Computed values

r²SCAN predicts that tetragonal silver copper aluminum selenide (AgCu2AlSe4) in I-42m has a highest NQR line (Al) of 0.529 MHz, a field gradient Vzz (Se) of -2.88 ×10²¹ V/m² and a field gradient's asymmetry (Se) of 0.94.

r²SCAN predicts that Ni2Cu2Ga in C2/m has an elastic constant (C11) of 261 GPa, an elastic constant (C12) of 168 GPa, an elastic constant (C13) of 118 GPa, an elastic constant (C22) of 230 GPa, an elastic constant (C23) of 148 GPa and an elastic constant (C33) of 269 GPa.

r2SCAN + SOC gives rhombohedral PbMg3(CO3)4 in R32 a valence spin splitting of 0.00 meV and a conduction spin splitting of 350 meV.

r²SCAN gives BaSi(BO3)2 in R-3 a field gradient Vzz (Ba) of -9.61 ×10²¹ V/m², a field gradient's asymmetry (Ba) of 0.00, a quadrupole coupling size (Ba) of 54.8 MHz, a highest NQR line (Ba) of 27.4 MHz, a field gradient Vzz (Si) of 0.52 ×10²¹ V/m² and a field gradient's asymmetry (Si) of 0.00.

r²SCAN gives BaCa2Cu in Cmcm a theoretical band gap of 0.00 eV.

HSE06 predicts that triclinic thallium uranium tantalum oxide (Tl2U3TaO12) in P-1 has a theoretical band gap of 2.86 eV.

r²SCAN predicts that orthorhombic IrPd intermetallic in Pmmn has a states at Fermi level with spin-orbit coupling of 1.09 per eV per atom.

r²SCAN gives hexagonal ScV6Sn6 intermetallic in P6/mmm a permittivity at 633 nm (ε1) of 1.4 and a permittivity at 633 nm (ε2) of 17.

r2SCAN+rVV10 gives orthorhombic CdPaI2F6 in Cmmm a colour CIELAB (L*) of 67, a colour CIELAB (a*) of -2, a colour CIELAB (b*) of 5 and a colour CIELAB (C*) of 5.

r2SCAN+rVV10 predicts that monoclinic C6H8Cl3NO in P21/c has an electron effective mass of 3.40 electron masses.

r2SCAN+rVV10 predicts that WMo2Te2Se2S2 in P3m1 has a reflectance (450 nm) of 42 %, a reflectance (550 nm) of 40 %, a reflectance (633 nm) of 39 % and a reflectance (650 nm) of 40 %.

r2SCAN+rVV10 gives tetragonal copper gallium aluminum telluride (CuGa4AlTe8) in P-42m a volume of 29.8 Å³ per atom.